Calculated properties

| Formula | Case | Theory | Remark | net Ir GPC at 100 °C [atoms/nm²] | net Ir GPC at 200 °C [atoms/nm²] | net Ir GPC at 300 °C [atoms/nm²] | net Ir GPC at 400 °C [atoms/nm²] |
|---|---|---|---|---|---|---|---|
| thermal ALD of Ir on Ir(100) using Ir(EtCp)(COD) and CH₃OH | doses: 10 Pa for 2 s then 100 Pa for 10 s, with 5 s purges, cod: 1,5-cyclooctadiene | a mean-field microkinetic model on r2SCAN+rVV10//rev-vdW-DF2 (worse than guessing on published processes) | this model missed its lab check; the model has no sink for the precursor's carbon, so any that stays limits growth; no growth of Ir, with solid C favoured; that may be false, as this functional puts deposition too far uphill | 0.00 | 0.00 | 0.00 | 0.00 |